Simulation summary

We ran r2SCAN meta-GGA on orthorhombic TiPd5Cu2 (Pbam) and found that its spectral reflectance R(λ) at 450 nm is 63 %, its spectral reflectance R(λ) at 550 nm is 67 %, its spectral reflectance R(λ) at 633 nm is 68 % and its spectral reflectance R(λ) at 650 nm is 68 %.